First-principles data

## Hf$_{2}$Pd$_{2}$InSb in I$\bar{4}$2d, tetragonal, (101) face, top layer Pd, then HfSb, from the bulk band edges
HSE06 results
EA: 3.64 eV

## Ba3ZnRu2O9 in P63/mmc, (10-10) surface, ending in half a plane of Ba2Zn2 over O, from the bulk band edges
r2SCAN results
EA: 2.84 eV